Sn-doped InAlP₂ (P-4m2, 1.4×10²¹ cm⁻³, 12.5% of In sites substituted), ordered alloy, periodic array of neutral dopants, at the undoped r2SCAN lattice, no spin-orbit coupling by HSE06 on r²SCAN geometries (remark: not checked against measurements) -> ε_F − ε_c for rigid undoped-host bands at matched electron concentration 0.415 eV, density of states at the Fermi energy for a rigid-band model of the pristine host with equal electron density 6.9e+21 per eV per cm³
hydroxylated monoclinic HfO2(001), with 7.6 bridging OH per nm², after replacing 1.9 OH per nm² by Br, 1.05 nm² cell by HSE06//r²SCAN+rVV10 -> vacuum potential energy step change from the unmodified surface, relative to the deep-slab potential 0.42 eV
TeO₂ with an amorphous structure, reaction Te-O + NH3 → Te-NH2 + H-O of one molecule with one Te-O bond, at one 1.84 Å bond picked for a low transition state, with the attacked Te bonded to 4 O, and the leaving O to 1 Te, in the product by r²SCAN+rVV10 (remark: a learned potential made the glass; the attacked bond doesn't fully break) -> interatomic distance from the attacked Te center to the leaving-group O 2.02 Å, distance between the attacked Te and the N of the molecule 2.09 Å, d(N_molecule–H_transferred) 2.19 Å, O(leaving)–H(transferred) distance 0.97 Å
Si, complex of a substitutional Ga impurity and a substitutional Au impurity, net spin 1 μB at charge +1 and 2 μB at charge 0 by HISS + one-dimensional multiphonon theory with HSE06 coupling (remark: the spin is unsure; the carrier changes its orbital on the way; from an extrapolated curve; such values missed their lab check badly, and real capture can be far faster) -> direct multiphonon-emission cross section for valence-band hole capture at 300 K, q = 0 1.4e-14 cm²